Calculated properties

Crystal	Case	Functional	Remark	Result
bare Co(0001) surface	C atom (in C8H10O2Ru; bonded to 3 C and Ru; one of 2 alike) of the adsorbed product of the step Ru(dmbd)(CO)3 → Ru(dmbd)(CO)2* + CO* (dmbd = 2,3-dimethylbutadiene), adsorbed at an areal density of 1.19/nm²	r2SCAN ΔSCF on r2SCAN+rVV10 geometries	not checked against measurements; the product may have lower forms; a charge-transfer final state, so the main line may lie higher	core-level C 1s binding-energy shift (relative to C bonded to 3 C and Ru in gaseous Ru(dmbd)(CO)3, after adding the adsorbate-free surface's work function) -1.41 eV; final-state (screening) part of the C 1s shift (relative to C bonded to 3 C and Ru in gaseous Ru(dmbd)(CO)3, after adding the adsorbate-free surface's work function) -1.97 eV
bare Mo(110)	C atom (in CH3O; bonded to 3 H and O) of reacted MeOH (split into CH3O (on Mo) and H (on Mo)), coverage 0.89 per nm²	PBEsol ΔSCF on r2SCAN+rVV10 geometries	not checked against measurements; other products may be lower	core-level C 1s binding-energy shift (relative to C bonded to 3 H and O in gaseous MeOH, after adding the adsorbate-free surface's work function) -1.55 eV
Ir(111)-(2×2) with 0.25 ML of O in fcc sites	C atom (in C4F5; bonded to F and C, and to O of the surface) of reacted hexafluorobutadiene (split into F (on Ir) and C4F5 (on Ir and O)), adsorbed at an areal density of 0.98/nm²	RPBE ΔSCF on r2SCAN+rVV10 geometries	not checked against measurements; other products may be lower	core-level C 1s binding-energy shift (relative to C bonded to 2 F and C in gaseous C4F6, after adding the adsorbate-free surface's work function) -2.64 eV
hydroxylated α-Al2O3(0001), with 15.3 bridging OH per nm²	C atom (in C9H17N2Zr; bonded to H, 2 C and Zr; one of 5 alike) of the adsorbed product of the step O-H* + ZrCp(NMe2)3 → O-Zr(C5H5)(NMe2)2* + HNMe2, coverage 0.73 per nm²	PBEsol ΔSCF on r2SCAN+rVV10 geometries	not checked against measurements; the product may have lower forms	core-level C 1s binding-energy shift (relative to C bonded to H, 2 C and Zr in gaseous ZrCp(NMe2)3) -1.58 eV